crystal & symmetry & method & remark & result \\
\hline
FeNi4Al3 & Cmmm & GGA-PBEsol & not the ground state & average bond length from Ni to its 8 closest atoms 2.465 Å \\
FeHf$_{2}$Ni$_{6}$ & C2/m & r²SCAN & - & average bond length from Ni to its 8 closest atoms 2.504 Å \\
CoFe$_{6}$Ni$_{5}$Pt$_{2}$ & Amm2 & GGA-PBEsol & - & average bond length from Ni to its 8 closest atoms 2.453 Å \\
Hf4Pt2NiPdGe4 & Cm & HSE & - & average bond length from Ni to its 8 closest atoms 2.555 Å; average bond length from Pd to its 8 closest atoms 2.630 Å \\
Ag$_{4}$Ni$_{5}$ & C2/m & r²SCAN & - & average bond length from Ni to its 8 closest atoms 2.471 Å \\